DFT results

hybrid DFT (HSE06) run on 4H-SiC, La on the C site (La_C), 4H polytype, hexagonal (h) C site, charge +3, La relaxed off the site (remark: from a small supercell, whose images affect the defect strongly) finished: lanthanum–silicon separation (3rd closest Si atom neighbouring La or its initial position) = 2.71 Å, La–Si bond-stretching force constant (3rd closest Si atom among the neighbours of La and of its original site) = 9.3 eV/Å², lanthanum–silicon separation for the 4th closest Si in the combined coordination environment of La and its unrelaxed site = 2.81 Å, k_stretch(La–Si) for the 4th closest Si to La among those adjacent to it or to its initial site = 7.6 eV/Å²